Calculated properties

## α-cristobalite SiO₂(101) surface with 4.9 single silanol groups per nm², band of the O-H stretch of weakly hydrogen-bonded OH bonded to Si (the higher in wavenumber of 2 such; 2 modes per cell) at the reacting site before the step O-HfCl3* + O → O-HfOCl2* + Cl (earlier: HfCl4 binds at O-H and loses Cl as HCl), supercell cross-section 1.6 nm²
DFT (PBEsol) results
remark: such values missed their lab check in r2SCAN+rVV10
harmonic wavenumber (intensity-weighted mean): 3598 cm-1